DFT results

revPBE run on CuAu-ordered InGaSb2 [P-4m2] (remark: doubtful) finished: shear modulus (Hill average) = 21.84 GPa, Young's modulus (Hill average) = 54.75 GPa, elastic constant C11 = 68.53 GPa, elastic constant C12 = 15.43 GPa, elastic constant C13 = 26.50 GPa, elastic constant C33 = 59.13 GPa
PET-OMat-S+D3(BJ) (machine-learned potential) run on monoclinic Cu₂BiSbS₄ [P2₁/m, no. 11] finished: shear modulus (Hill average) = 25.87 GPa, Young's modulus (Hill average) = 68.10 GPa, Poisson's ratio (Hill average) = 0.316, longitudinal speed of sound in a polycrystal = 4.042 km/s, transverse speed of sound in a polycrystal = 2.096 km/s, elastic Debye temperature = 254.6 K
PET-MAD-S 1.6 (machine-learned potential) run on GaAl2As3 [P3m1], on the lattice of GaAl2P3 finished: shear modulus (Hill average) = 41.13 GPa, Young's modulus (Hill average) = 109.8 GPa, elastic constant C11 = 176.6 GPa, elastic constant C12 = 82.89 GPa, elastic constant C13 = 72.38 GPa, elastic constant C33 = 187.1 GPa
PBE run on monoclinic LiAg₃Cl₄ [C2/m, no. 12] finished: shear modulus (Hill average) = 9.14 GPa, Young's modulus (Hill average) = 25.44 GPa
PBE+D3(BJ) run on Tl2Ga2Se3Te [P3m1] finished: shear modulus (Hill average) = 16.00 GPa, Young's modulus (Hill average) = 40.45 GPa, elastic constant C11 = 62.61 GPa, elastic constant C12 = 20.33 GPa, elastic constant C13 = 16.02 GPa, elastic constant C33 = 36.83 GPa
PET-OMat-S (machine-learned potential) run on orthorhombic PdCuSnBi [Pmm2, no. 25] finished: shear modulus (Hill average) = 22.47 GPa, Young's modulus (Hill average) = 61.52 GPa, Poisson's ratio (Hill average) = 0.369, longitudinal speed of sound in a polycrystal = 3.348 km/s, transverse speed of sound in a polycrystal = 1.526 km/s, elastic Debye temperature = 184.4 K
PBEsol run on monoclinic In₆PAs₂Sb₃ [Pm, no. 6] finished: shear modulus (Hill average) = 22.79 GPa, Young's modulus (Hill average) = 59.25 GPa
SevenNet-0 (machine-learned potential) run on hexagonal TiSiC₂ [P6₃mc, no. 186] finished: shear modulus (Hill average) = 64.71 GPa, Young's modulus (Hill average) = 174.1 GPa, elastic constant C11 = 305.1 GPa, elastic constant C12 = 144.1 GPa, elastic constant C13 = 126.0 GPa, elastic constant C33 = 285.5 GPa
SevenNet-l3i5 (machine-learned potential) run on GeSi3 [P-4m2] finished: shear modulus (Hill average) = 44.20 GPa, Young's modulus (Hill average) = 113.1 GPa, elastic constant C11 = 150.0 GPa, elastic constant C12 = 45.64 GPa, elastic constant C13 = 61.81 GPa, elastic constant C33 = 131.8 GPa
MACE-MPA-0 (machine-learned potential) run on AuAlCr4S8 [F-43m] finished: shear modulus (Hill average) = 32.61 GPa, Young's modulus (Hill average) = 87.17 GPa, elastic constant C11 = 120.8 GPa, elastic constant C12 = 73.05 GPa, elastic constant C44 = 40.19 GPa, Poisson's ratio (Hill average) = 0.337
PBEsol run on trigonal Al₅BAs₆ [P3m1, no. 156] finished: shear modulus (Hill average) = 39.80 GPa, Young's modulus (Hill average) = 101.8 GPa, elastic constant C11 = 129.1 GPa, elastic constant C12 = 51.00 GPa, elastic constant C13 = 39.35 GPa, elastic constant C33 = 173.3 GPa
SevenNet-0 (machine-learned potential) run on tetragonal InGaAlN₃ [I4mm, no. 107] finished: shear modulus (Hill average) = 71.68 GPa, Young's modulus (Hill average) = 187.9 GPa, elastic constant C11 = 399.6 GPa, elastic constant C12 = 21.31 GPa, elastic constant C13 = 114.0 GPa, elastic constant C33 = 213.4 GPa
MACE-MPA-0 (machine-learned potential) run on In4GeO8 [C2/m] finished: shear modulus (Hill average) = 40.75 GPa, Young's modulus (Hill average) = 103.8 GPa, Poisson's ratio (Hill average) = 0.274, longitudinal speed of sound in a polycrystal = 4.685 km/s, transverse speed of sound in a polycrystal = 2.615 km/s, elastic Debye temperature = 358.4 K
PBEsol run on trigonal BaMg₂Bi₂ [P3̄m1, no. 164] finished: shear modulus (Hill average) = 22.49 GPa, Young's modulus (Hill average) = 55.68 GPa, elastic constant C11 = 66.57 GPa, elastic constant C12 = 21.05 GPa, elastic constant C13 = 21.02 GPa
PET-OMat-S (machine-learned potential) run on monoclinic Cu₂NiSn [Pm, no. 6] finished: shear modulus (Hill average) = 43.47 GPa, Young's modulus (Hill average) = 116.9 GPa, Poisson's ratio (Hill average) = 0.345, longitudinal speed of sound in a polycrystal = 4.482 km/s, transverse speed of sound in a polycrystal = 2.181 km/s, elastic Debye temperature = 303.9 K
EAM (force field) run on tetragonal TiMo₂ [I4/mmm, no. 139] finished: shear modulus (Hill average) = 96.14 GPa, Young's modulus (Hill average) = 248.8 GPa, elastic constant C11 = 329.6 GPa, elastic constant C12 = 146.4 GPa, elastic constant C13 = 144.0 GPa, elastic constant C33 = 289.4 GPa